Computed values

Task: estimate the DFT-HSE06 result for cubic InPdPtY (110) (F4̄3m, No. 216) (9.5 Å film).
Answer: calculated E_g 0.00 eV

Q: What does HSE12 give for trigonal CHf₆N (P312, No. 149)?
A: The calculated E_g is 0.00 eV.